DFT results

## RbPb2CeCl8 (P2/m, monoclinic)
r2SCAN+U results
electron mass (at 2° from [101]): 11 m_e
electron mass (at 3° from [10−1]): 47 m_e

## C12H12N4O8P2Zn2 (P2_1/c, monoclinic)
r2SCAN+rVV10 results
electron mass (at 16° from c): 3.9 m_e
electron mass (at 16° from the normal to the bc plane): 34 m_e

## KCmSiSe4 (P21)
r2SCAN+rVV10 results
electron mass (along b): 8.2 m_e
electron mass (at 19° from [10−1]): 35 m_e

## La2CdO4 (C2/m)
r2SCAN meta-GGA results
electron mass (along b): 0.67 m_e
electron mass (at 8° from [10−1]): 0.70 m_e
electron mass (at 12° from [101]): 0.82 m_e

## NaP4N7 (C2/c)
r2SCAN meta-GGA results
electron mass (normal to the bc plane): 0.63 m_e
electron mass (along b): 1.2 m_e
electron mass (along c): 1.8 m_e

## YBiS3 (P2_1/m, monoclinic)
r2SCAN+rVV10 results
electron mass (along b): 0.39 m_e
electron mass (at 9° from the normal to the bc plane): 0.71 m_e
electron mass (at 9° from c): 2.9 m_e

## In(SH)Se (Cmc2_1, orthorhombic)
r2SCAN+rVV10 results
electron mass (along a): 0.30 m_e
electron mass (along b): 0.39 m_e
electron mass (along c): 0.43 m_e

## CrPaRuO6 (P-31c, trigonal)
r2SCAN+U results
electron mass (in the ab plane): 5.4 m_e
electron mass (along c): 8.2 m_e

## calcium sulfate (P6_422, hexagonal)
r2SCAN meta-GGA results
electron mass (in the ab plane): 0.67 m_e
electron mass (along c): 0.65 m_e

## C8H10Cl2N6Zn (C2/c, monoclinic)
r2SCAN+rVV10 results
electron mass (at 3° from c): 2.3 m_e
electron mass (along b): 2.5 m_e
electron mass (at 3° from the normal to the bc plane): 5.3 m_e

## Tl3La(BO3)4 (R32, rhombohedral)
r2SCAN meta-GGA results
electron mass (in the ab plane): 0.53 m_e
electron mass (along c): 0.75 m_e

## K5V3F14 (Cccm)
r2SCAN+U results
electron mass (along b): 33 m_e
electron mass (along a): 33 m_e

## MnAl2I2Br6 (C2/m, monoclinic)
r2SCAN+U+rVV10 results
electron mass (at 3° from the normal to the bc plane): 19 m_e

## Ca11(CN2)2N6 (P4_2/mnm, tetragonal)
r2SCAN meta-GGA results
electron mass (in the ab plane): 0.56 m_e
electron mass (along c): 0.64 m_e

## CuGeON (Pmc2_1, orthorhombic)
r2SCAN meta-GGA results
electron mass (along c): 0.48 m_e
electron mass (along a): 0.51 m_e
electron mass (along b): 0.64 m_e

## ErInSnCl6 (P312, trigonal)
r2SCAN+rVV10 results
electron mass (in the ab plane): 1.5 m_e
electron mass (along c): 1.5 m_e

## (ClF)(Cl2)2 (Cm, monoclinic)
r2SCAN+rVV10 results
electron mass (at 21° from [10−1]): 5.4 m_e
electron mass (along [101]): 9.1 m_e
electron mass (along b): 11 m_e

## CaCrSi2O6 (Pbca, orthorhombic)
r2SCAN+U results
electron mass (along c): 6.5 m_e
electron mass (along a): 18 m_e
electron mass (along b): 38 m_e

## Na2PSeS2 (C2/m, monoclinic)
r2SCAN meta-GGA results
electron mass (along b): 0.51 m_e
electron mass (at 6° from [101]): 0.55 m_e
electron mass (along [10−1]): 1.3 m_e

## C4H10N16O8 (P-1, triclinic)
r2SCAN+rVV10 results
electron mass (at 8° from a): 3.3 m_e
electron mass (at 8° from the normal to the ab plane): 9.6 m_e
electron mass (at 17° from the normal to the ac plane): 41 m_e

## MgNiCo2O6 (P-1, triclinic)
r2SCAN+U results
electron mass (at 7° from a): 5.7 m_e
electron mass (at 16° from [011]): 11 m_e
electron mass (at 17° from [01−1]): 22 m_e

## Ra2HgO2I2 (C2/m, monoclinic)
r2SCAN+rVV10 results
electron mass (at 12° from [10−1]): 0.38 m_e
electron mass (at 11° from [101]): 0.39 m_e
electron mass (along b): 0.44 m_e

## Ba2Pt3O8 (C2/m, monoclinic)
r2SCAN meta-GGA results
electron mass (along b): 2.2 m_e
electron mass (at 5° from c): 4.0 m_e
electron mass (at 5° from the normal to the bc plane): 8.3 m_e

## Sn2MoO6 (P321)
r2SCAN+U results
electron mass (in the ab plane): 0.35 m_e
electron mass (along c): 0.44 m_e